DFT results

Calculations on S on O's site in beta-Ga2O3 in C2/m (charge +1, spin 1/2, on the O site with 3 Ga at a mean 1.91 Å, about C1 symmetry, nucleus: O with 4 Ga at 1.89 to 2.12 Å, 2.92 Å from the atom with the most spin) with HSE06 (remark: this charge is never the stable one) yield an integrated p spin density inside the atomic PAW sphere of 0.022 electrons.
With HSE06, we obtain for substitutional Ta on the Hf site paired with substitutional In on the Hf site in monoclinic HfO₂ (charge +1, spin 1/2, about C1 symmetry, nucleus: O with 2 Hf at 2.14 to 2.23 Å and 1 In at 2.20 Å, with the most spin) an integrated p spin density inside the atomic PAW sphere of 0.668 electrons.